DFT results

We ran r²SCAN on magnesium tin tantalum oxide (Mg<sub>2</sub>SnTa<sub>2</sub>O<sub>8</sub>) [C2/c] (remark: has imaginary modes) and found that its most imaginary phonon frequency is -61 cm-1, its highest phonon frequency is 827 cm-1 and its highest longitudinal phonon frequency at gamma is 827 cm-1.
We ran r²SCAN+U on barium calcium cobalt oxide (BaCaCoO<sub>4</sub>) [P2<sub>1</sub>/m] (remark: has imaginary modes) and found that its most imaginary phonon frequency is -41 cm-1, its highest phonon frequency is 775 cm-1 and its highest longitudinal phonon frequency at gamma is 772 cm-1.
When bismuth scandium molybdenum oxide (BiSc<sub>2</sub>MoO<sub>8</sub>) [Cmmm] is calculated with r²SCAN (remark: has imaginary modes), the most imaginary phonon frequency is -498 cm-1.
When YBi3O6 [R-3] is calculated with r²SCAN (remark: has imaginary modes), the most imaginary phonon frequency is -56 cm-1, the highest phonon frequency is 652 cm-1 and the highest longitudinal phonon frequency at gamma is 630 cm-1.
We ran r²SCAN on K2NiF4-type Ba<sub>2</sub>PbO<sub>4</sub> (remark: has imaginary modes) and found that its most imaginary phonon frequency is -57 cm-1, its highest phonon frequency is 644 cm-1 and its highest longitudinal phonon frequency at gamma is 622 cm-1.
When strontium hafnium zirconium oxide (Sr<sub>2</sub>HfZrO<sub>6</sub>) [Fm-3m] is calculated with r²SCAN (remark: has imaginary modes), the most imaginary phonon frequency is -174 cm-1 and the highest phonon frequency is 867 cm-1.
We ran r²SCAN on Na<sub>2</sub>Cd(SO<sub>4</sub>)<sub>2</sub> [C2/c] (remark: has imaginary modes) and found that its most imaginary phonon frequency is -62 cm-1, its highest phonon frequency is 1215 cm-1 and its highest longitudinal phonon frequency at gamma is 1215 cm-1.
We ran r²SCAN+U on CaMo(BO3)2 [C2/c] (remark: has imaginary modes) and found that its most imaginary phonon frequency is -231 cm-1, its highest phonon frequency is 1460 cm-1 and its highest longitudinal phonon frequency at gamma is 1460 cm-1.